DFT results

[DFT (r2SCAN)] fcc Al: total magnetic moment per atom = 0.00 μ_B/atom
[DFT (r2SCAN)] Fe5Al4Si (space group P4/mmm): total magnetic moment per atom = 0.27 μ_B/atom
[DFT (r2SCAN)] Sc4Ru7Ge6 (space group Im-3m): total magnetic moment per atom = 0.00 μ_B/atom
[DFT (r2SCAN)] KSrVO4 (space group Pnma): total magnetic moment per atom = 0.00 μ_B/atom
[DFT (r2SCAN)] Ba2Pt (space group R-3m): total magnetic moment per atom = 0.00 μ_B/atom
[DFT (PBEsol)] Hf2AsTe2 (space group R-3m): total magnetic moment per atom = 0.00 μ_B/atom
[hybrid DFT (HSE06)] Zn2InPN4 (space group Pmn2_1): total magnetic moment per atom = 0.00 μ_B/atom
[DFT (r2SCAN)] ordered NiGe0.125Si0.875 (space group P-1): total magnetic moment per atom = 0.00 μ_B/atom
[DFT (r2SCAN)] ordered Zr0.25Ti0.75N (space group Pm-3m): total magnetic moment per atom = 0.00 μ_B/atom
[DFT (r2SCAN)] Er2Ir3Sn5 (space group Cmc2_1) (remark: 4f moments left out): total magnetic moment per atom = 0.00 μ_B/atom
[r2SCAN+U] Sr2Cu(OH)6 (space group P21/c) (remark: the magnetic order is undecided): total magnetic moment per atom = 0.00 μ_B/atom
[r2SCAN+rVV10] KCo2As2 (space group I4/mmm): total magnetic moment per atom = 0.00 μ_B/atom